Computed values

With DFT-r2SCAN, we obtain for double perovskite NaLaMgTeO6 an electrons per atom (filled shells, La 5d) of 1.1, a band centre from the valence band top (filled shells, La 5d) of -2.43 eV, an electrons per atom (filled shells, La 4f) of 0.2, a band centre from the valence band top (filled shells, La 4f) of -1.50 eV, an electrons per atom (filled shells, Te 5s) of 0.6 and a band centre from the valence band top (filled shells, Te 5s) of -8.95 eV.